First-principles data

Compound; System; Theory; Remark; Result
the third transition state in the aqueous cleavage of the Si-N bond of Si(NHSiH3)(NH2)2-NHSiH3 (a cluster model of silicon nitride) by H3PO4; "3 further explicit waters, etchant at 1 mol/L, associative path; at this point: Si-N breaks"; ωB97M-V/SMD//B3LYP-D4; -; "Si-N Wiberg bond order (bond to the leaving group) 0.12; IAO net charge q(Si) of the central atom 1.80 e; IAO charge q(N) of the leaving atom -1.00 e"
Al_N in free-standing monolayer h-BN; -; HSE06 hybrid DFT; "the same atoms are lower as another defect; the conduction band edge is a weakly bound state; such values missed their lab check"; "donor ionization energy (1+/0) 4.23 eV; (0/1-) thermodynamic transition level below the conduction band edge 1.20 eV"